WC gives PbMgCd2Zn2Se6 (Cm) (remark: doubtful: this method may have relaxed the cell to another structure than the given one) an electron effective mass of 0.77 m0.